At the r2SCAN level, a (21-34) slab of ordered K0.5Na0.5Cl in R-3m shows a surface formation energy of 0.25 J m⁻².
At the r2SCAN level, a (100) slab of Ta11HfSi24 in C2 shows a surface formation energy of 2.32 J m⁻².
At the r2SCAN level, a (111) slab of β-silicon carbide (remark: may be polar) shows a surface formation energy of 4.25 J m⁻². When SiC (hexagonal, P63mc) is measured, the mean surface energy is 3 J/m².
At the r2SCAN level, a (10-10) slab of Mg6LaGe2 in P-3m1 shows a surface formation energy of 0.63 J m⁻².